Simulation summary

At the DFT (PBE) level, the Mn-Ni-Ga-Sn compound MnNiGaSn (space group #216) shows a density of states within about 0.2 eV of the Fermi level of 0.488 states/eV per atom, a mean Fermi velocity of 4.084 10⁵ m/s, a spin polarisation near the Fermi level of -13.56 % and a largest spin moment on one atom of 3.449 μB. According to DFT (r2SCAN), zinc-blende gallium phosphide (space group #216) (uniaxial strain ε = +1% along [110]) has a hole mass (harmonic mean over directions) of 0.234 m_e, an energy relative to the unstrained cell of 0.856 meV/atom and a uniaxial stress, positive in tension of 1.451 GPa. Experiment gives unstrained GaP (F-43m) a hole mass of 0.6 m_e (single value). According to DFT (PBE), the Ta-Ga-Sn compound Ta₆GaSn (space group #187) has a volume of 18.4 Å³/atom. According to DFT (r2SCAN), MgSb₂VO₆ (space group #146) has a net moment of 0.10 μB/atom. At the DFT (PBE) level, ScAlB2N4 (space group Pm) (on the lattice of GaAlB2N4) shows a lowest optical phonon at the zone centre (negative if imaginary) of 190.1 cm⁻¹, a mean electronic relative permittivity of 6.225 and a long-wavelength refractive index (mean over directions) of 2.495. At the Stillinger-Weber (force field) level, the cadmium mercury zinc telluride Cd₂HgZnTe₄ (space group #156) (P3m1 configuration, 10% heteroatomic pairs) shows an energy relative to the P3m1 order with 20% unlike pairs of -0.077 meV/atom. At the DFT (PBEsol) level, Nb₂CN (space group #12) (biaxially strained by -4.5% in the (001) plane) shows a density of states within about 0.4 eV of the Fermi level of 0.396 states/eV per atom. According to DFT (PBEsol), ordered Ta₀.₅Nb₀.₅As (space group #44) (biaxially strained by +1.6% in the (100) plane) has a volume of 17.4 Å³/atom.